First-principles data

We ran r2SCAN+rVV10 on La₃SnO (Cmmm) (remark: metallic, and in good metals electrons carry most of the heat) and found that its B/G ratio is 1.92, its longitudinal acoustic velocity is 3.97 km/s, its shear sound velocity is 2.20 km/s, its mean sound speed is 2.45 km/s, its Debye temperature θD is 246 K and its κ_min is 0.53 W/mK.
When Li₁₆Nb₂ON₈ (R3̄) is calculated with DFT-r2SCAN, the B/G ratio is 1.29, the longitudinal acoustic velocity is 8.02 km/s, the shear sound velocity is 4.95 km/s, the mean sound speed is 5.46 km/s, the Debye temperature θD is 767 K and the κ_min is 2.2 W/mK.